DFT results

Q: What does r²SCAN give for BaTiF6 (R-3m, no. 166)?
A: The cell volume per atom is 14 Å³/atom.

Q: What does HSE06 give for BeCO3 (Cc, no. 9)?
A: The cell volume per atom is 11 Å³/atom.

Task: estimate the r2SCAN+rVV10 result for RbNa2AuSi4 (I4/mcm).
Answer: cell volume per atom 28 Å³/atom

Task: estimate the r²SCAN result for V4AlGeC2 (P-6m2, no. 187).
Answer: cell volume per atom 12 Å³/atom

Q: What does r²SCAN give for Cs3BaClF4 (I4/mcm, no. 140)?
A: The cell volume per atom is 29 Å³/atom.

Task: estimate the GGA-PBEsol result for CaCu2Ga (R-3m).
Answer: cell volume per atom 18 Å³/atom

Task: estimate the r²SCAN result for SrPd2Pb2 (I4/mmm).
Answer: cell volume per atom 26 Å³/atom

Task: estimate the r2SCAN+D4 result for BiSbTeSe2 (R-3m, no. 166).
Answer: cell volume per atom 30 Å³/atom